Computed values

SrIr2Al10 (Cmcm); DFT-r2SCAN; plasma frequency 2.56 eV; rms Fermi velocity 5.55 ×10⁵ m/s; resistivity times mean free path 43.6 ×10⁻¹⁶ Ω m²; lowest plasma frequency 2.41 eV; highest plasma frequency 2.72 eV; resistivity times mean free path along best axis 40.2 ×10⁻¹⁶ Ω m²
Sc₅Au₄In (P4/mmm); DFT-r2SCAN; plasma frequency 4.61 eV; rms Fermi velocity 5.01 ×10⁵ m/s; resistivity times mean free path 12.4 ×10⁻¹⁶ Ω m²; lowest plasma frequency 4.10 eV; highest plasma frequency 4.85 eV; resistivity times mean free path along best axis 11.5 ×10⁻¹⁶ Ω m²